Simulation summary

1. Co2ScSbO6 (R3): r2SCAN+U shifted to the HSE06 gap E_onset (direct absorption, α = 1/μm) 4.25 eV, calculated optical absorption onset relative to Eg 0.58 eV, E_onset (direct absorption, α = 10/μm) 4.96 eV, direct-transition absorption coefficient α(589 nm) 0.00 per μm, maximum theoretical PV efficiency for a 0.5-micrometer-thick absorber (direct absorption only) 0.0 %